Calculations on the (010) orthorhombic MgCdZnTe3 surface (space group Imm2, No. 44) (film thickness 4.5 Å) with HISS (remark: doubtful: it includes the strain energy of another functional's geometry) yield a surface energy per unit area of 0.26 J/m². With hybrid DFT (HSE06), we obtain for the (101) surface of La2Sb (space group P4/nmm) (16.4 Å film) an electronic DOS in a window of about ±0.2 eV centered on the Fermi energy of 0.922 states/eV per atom.